compound & space group & case & functional & work function [eV] \\
\hline
Zn$_{4}$PtHf$_{5}$ (101) surface & P4/mmm & thickness t = 6.5 Å & DFT (LDA) & 4.36 \\